DFT results

Within revTPSS, Bi$_{4}$Se$_{2}$S$_{3}$Te (Cm) (remark: doubtful: it includes the strain energy of another functional's geometry) is found to have a ΔE$_{f}$ of -0.3 eV/atom.

Ca$_{3}$TiCBi$_{2}$ (P-6m2) was studied in DFT-PBE, where its lattice parameter a equals 3.718 Å and its c equals 15.34 Å.